We ran r²SCAN+rVV10 on the reaction Si-CH3 + H2S → Si-SH + CH4 of one molecule with one Si-CH3 bond in a-SiC:H (42 at.% H, Si$_{40}$C$_{44}$H$_{60}$) (at one 1.89 Å bond picked as typical, with the attacked Si bonded to 4 C, and the leaving C to 3 H and 1 Si at angles of 111°, 111° and 112° to the bond) (remark: this method missed its lab check on reaction energies; the glass is a bond-switching model) and found that its reaction free energy ΔG (T = 25 °C, p = 1 bar for each gas, byproduct desorbed into the gas) is -0.77 eV, its reaction free energy ΔG (T = 400 °C, p = 1 bar for each gas, byproduct desorbed into the gas) is -0.70 eV and its reaction free energy ΔG (T = 900 °C, p = 1 bar for each gas, byproduct desorbed into the gas) is -0.61 eV.